DFT-r2SCAN predicts that Ca4Mg3Ga (space group P4/mmm) (remark: metallic, and in good metals electrons carry most of the heat) has a Pugh ratio (K/G) of 1.73, a longitudinal sound velocity of 4.93 km/s, a speed of sound (transverse waves) of 2.82 km/s, a mean sound velocity v_m of 3.13 km/s, a Debye temperature of 302 K and a κ_min of 0.62 W/m-K.